{"formula": "HgInBiSe", "sg": "R3m", "xc": "DFT-r2SCAN", "energy of formation [eV/atom]": -0.17}
{"formula": "Hf3ZrSe8", "sg": "P-3m1", "xc": "rVV10", "energy of formation [eV/atom]": -1.29}
{"formula": "Sr2LaTaO6", "sg": "R-3", "xc": "RPA@r2SCAN", "energy of formation [eV/atom]": -3.32}
{"formula": "FeB", "sg": "Cmcm", "xc": "RPA@PBEsol", "remark": "doubtful: it includes the strain energy of another functional's geometry", "energy of formation [eV/atom]": -0.28, "observed": "FeB (orthorhombic, Pnma): formation enthalpy = -71.1 kJ/mol, or -0.368 eV/atom (298.15 K)"}
{"formula": "Ga2Al2PN3", "sg": "R3m", "xc": "DFT-r2SCAN", "energy of formation [eV/atom]": -0.79}
{"formula": "NbWIr2", "sg": "Pmmm", "xc": "DFT-r2SCAN", "energy of formation [eV/atom]": -0.43}
{"formula": "ordered Hf0.5Zr0.5IrAs", "sg": "P-4m2", "xc": "DFT-r2SCAN", "energy of formation [eV/atom]": -1.04}
{"formula": "CaCu2Al", "sg": "R-3m", "xc": "DFT-r2SCAN", "energy of formation [eV/atom]": -0.28}